Simulation summary

When TiAlV2C4 (C2/m) is calculated with GGA-PBEsol, the bulk modulus is 280 GPa.
When Co6Al5Ge (Cmmm) is calculated with PET-OMat-S (machine-learned potential), the bulk modulus is 173 GPa.